First-principles data

## Sc$_2$Ni$_2$Zn$_3$ in C2/m
DFT-r2SCAN results
bulk modulus: 111 GPa

## Sr$_2$Pd$_4$InSb$_3$ in P$\bar{4}$m2
DFT-r2SCAN results
interband ε2 (3 eV): 5.6
interband ε2 (5 eV): 6.6

## Rb3GaS3 in C2/m
r2SCAN+rVV10 shifted to the HSE06 gap results
onset of direct absorption at 1 per μm: 3.98 eV
calculated onset above band gap: 0.28 eV
onset of direct absorption at 10 per μm: 4.52 eV
direct absorption at 589 nm: 0.00 per μm
efficiency of an ideal solar cell 0.5 μm thick by direct absorption: 0.0 %

## Ca$_2$Rh$_2$Ga$_3$Sn in Cm
DFT-r2SCAN results
elastic constant (C11): 79.6 GPa
elastic constant (C12): 43.1 GPa
elastic constant (C13): 33.7 GPa
elastic constant (C22): 150 GPa
elastic constant (C23): 80.6 GPa
elastic constant (C33): 102 GPa

## Mg$_6$PtAu$_5$ in Immm
DFT-r2SCAN results
unscreened plasma energy of free electrons: 7.98 eV
least unscreened plasma energy over polarisations: 7.81 eV
lowest plasmon: 14.33 eV
plasmonic quality −ε1/ε2 at 633 nm: 2.0
sunlight absorbed by an opaque piece: 16 %
daylight through a 10 nm film: 25 %

## Cs$_3$In$_2$Br$_9$ in P6$_3$/mmc
r2SCAN+rVV10 results
volume: 34.8 Å³ per atom

## BaAg$_2$ZnSn in Imm2
DFT-r2SCAN results
bulk modulus: 54 GPa

## K$_3$CePu$_2$S$_6$ in C2/m
r2SCAN+rVV10 results
electrons per atom (filled shells, Pu 5f): 5.3
band centre from the valence band top (filled shells, Pu 5f): -1.15 eV
electrons per atom (filled shells, S 3p): 4.8
band centre from the valence band top (filled shells, S 3p): -3.21 eV